r2SCAN on HSE06 geometries run on AlN (aluminum nitride), substitutional Ca impurity at the Al site adjacent to a substitutional Ca impurity at the Al site (CaAl–CaAl), charge -1, spin 1/2, about Cs symmetry, nucleus: Al with 4 N at 1.87 to 1.90 Å, 4.5 Å from the atom with the most spin, mean of 2 alike (remark: the sign means little, as η is near 1) finished: quadrupole coupling constant CQ(²⁷Al) = -2.29 MHz